Simulation summary

Compound & Symmetry & System & Method & Result \\
\hline
Hf2CuGa2 & P4/mbm & (100) surface, 12.7 Å film & BEEF-vdW & calculated bandgap 0.0 eV \\
Zn2MnO3 & Cc & neutral manganese-site vacancy, 36 atoms/cell & r2SCAN & average outward breathing displacement of the defect's nearest neighbours 0.207 Å; maximum atomic displacement in the host lattice 0.352 Å \\